Compound & Symmetry & Method & Result \\
\hline
GdErCl₆ & C2 & r²SCAN+rVV10 & μ_Gd (excl. Er 4f moments) 6.95 Bohr magnetons \\
CeErSe₃ & Cmcm & r²SCAN+rVV10 & μ_Ce (excl. Er 4f moments) 0.99 Bohr magnetons \\